Simulation summary

formula & symmetry & system & measured & functional & remark & result \\
\hline
Mg6In8Ga & R-3 & (0001) surface, 12.2 Å film & - & r²SCAN & - & mean distance to the nearest neighbour 2.991 Å; distance between the film's outermost nuclei 10.02 Å \\
mercury sulfide (HgS) & Pmn2₁ & (100) facet, d_slab = 3.8 Å & HgS (phase not stated): ionisation energy 5.9 eV (photoelectric threshold) & r²SCAN & - & ionization energy 5.46 eV \\
barium bismuthate (BaBiO₃) & R3 & neutral missing Bi atom (site 1 of 2), 30 atoms per supercell, pure elements as reference & - & PBEsol & - & formation energy 6.45 eV \\
Fe6CoGe & P4/mmm & - & - & r²SCAN & - & lattice constant a 4.068 Å; lattice constant c 5.736 Å \\
Bi2Sb4Se3Te6 & Cm & sheet, 1 layer & - & PBEsol+D3(BJ) & - & ionization energy 4.99 eV \\
Al₃FeTi₂ (10-10) & P6₃/mmc & d_slab = 4.4 Å & - & PBEsol+SOC & - & net magnetic moment 0.24 μB/atom \\
ordered InP₀.₇₅Sb₀.₂₅ & Pmm2 & Si atom occupying an In lattice site (next to 2 P and 2 Sb), substitution level 1/16 & - & MS1 & doubtful: it includes the strain energy of another functional's geometry & substitution energy 1.30 eV \\
HfZrPtSe6 & Cm & sheet, 2 layers & - & HSE06 & - & computed smallest direct gap 1.286 eV \\
TlHfS2F & P21/m & (010) surface, 3.6 Å film & - & HSE12 & - & computed band gap 3.29 eV \\
Cu2ZnSnS4 & I-42m & P substituting for Sn, 1 in 4 & - & MS0 & doubtful: it includes the strain energy of another functional's geometry & substitution energy 2.13 eV \\
baryte (barium sulfate) & - & (001) facet, d_slab = 7.1 Å & - & HSE12 & - & electron affinity 0.97 eV \\
M-type lutetium tantalate & - & Li atom occupying a Ta lattice site, substitution level 1/4 & - & PBEsol & - & net spin moment of the cell 4 μB; largest spin moment on one atom 0.875 μB \\
PtRhRu₂ (110) & P4mm & d_slab = 3.8 Å & - & r²SCAN & - & work function 5.22 eV \\
AuIn₃Sr₂ (010) & Cm & d_slab = 7.3 Å & - & r2SCAN+SOC & doubtful: it includes the strain energy of another functional's geometry & surface energy 0.78 J/m2 \\
Ga₃In₃SeTe₅ & Cm & - & - & mBEEF & doubtful: it includes the strain energy of another functional's geometry & formation energy -0.42 eV/atom \\
Bi₃O₂Sr₇ & I4/mmm & Pb atom occupying a Sr lattice site (site 3 of 3), substitution level 1/14 & - & PBEsol & - & density of states within about 0.4 eV of the Fermi level 0.308 states/eV per atom \\
Al₄As₄Ga₃N₃ & Imm2 & Si atom occupying an As lattice site (site 2 of 4), dopant: Si, 25% & - & LDA & doubtful & density of states within about 0.4 eV of the Fermi level 0.178 states/eV per atom \\
Fe₂Ni₃Pt₅ (101) & P4/mmm & d_slab = 10.6 Å & - & HISS & - & density of states within about 0.2 eV of the Fermi level 0.293 states/eV per atom; spin polarisation near the Fermi level -23.36 %; largest spin moment on one atom 3.509 μB \\
C₂Ta₂Ti (110) & C2/c & d_slab = 17.7 Å & - & vdW-DF2 & - & work function 4.22 eV \\
Ga5AlAs5Sb & Pm & neutral Ga interstitial, 24-atom cell, from the pure elements & - & PBEsol+D3 & doubtful: it includes the strain energy of another functional's geometry & formation energy 1.95 eV \\
CuGaU (10-10) & P6₃/mmc & d_slab = 4.0 Å & - & r²SCAN & - & net magnetic moment 1.14 μB/atom \\
As₃O₂₄Sb₅Zn₁₂ & P1 & - & - & r²SCAN & - & bulk modulus 31 GPa \\
Zr2TiGeO8 & C222 & V substituting for Ti, 1 in 4 & - & PBEsol & - & net spin moment of the cell 1 μB; largest spin moment on one atom 0.763 μB \\
GeSb₂SeTe₃ & Pm & I atom occupying a Se lattice site (3-fold site), substitution level 1/4 & - & rev-vdW-DF2 & doubtful & substitution energy -0.05 eV \\